DFT results

TmY7Ac8O24 (thulium yttrium actinium oxide) (P-1) by PBEsol → f-electron excitation energy to the unoccupied bands in the Hubbard-I approximation 6.4 eV
TmBiO3 (R-3) by PBEsol → f-electron excitation energy to the unoccupied bands in the Hubbard-I approximation 6.1 eV